reaction Ru(CH3)Cp(CO)2* → Ru(CH2)Cp(CO)2* + H* on Ru(0001) precovered with 10.1 O per nm², supercell area of 1.59 nm² by harmonic transition-state theory on r2SCAN+rVV10//rev-vdW-DF2 (remark: the same calculation in rev-vdW-DF2 missed its lab check on clean surfaces' barriers; any barrier to entering the layer is left out; may be too fast, as any rise to the separated fragments isn't counted) → log10 of the reactive uptake coefficient at 300 °C, excluding site blocking by the layer -4.4